Computed values

| compound | space group | system | functional | remark | result |
|---|---|---|---|---|---|
| monoclinic In3Ga5Se6S2 | Pm | Si_Ga (site 4 of 5), 1 of 10 replaced | HSE06+D3(BJ) | - | calculated widest band gap in the vicinity of the Fermi level 0.948 eV; calculated energy separation between the highest filled and lowest empty states 0.000 eV |
| tetragonal Ti2VO6 | P4_2/mnm | neutral Va_O (site 1 of 2), 36-atom supercell | HSE | doubtful | calculated widest band gap in the vicinity of the Fermi level 0.923 eV |
| tetragonal In3AlAs4 | I-42m | - | HSE | - | calculated widest band gap in the vicinity of the Fermi level 0.961 eV; calculated energy separation between the highest filled and lowest empty states 0.961 eV |
| monoclinic SnHfGe2O7 | C2 | neutral v_Ge, 33-atom supercell | HSE | - | calculated widest band gap in the vicinity of the Fermi level 3.025 eV; calculated energy separation between the highest filled and lowest empty states 3.025 eV |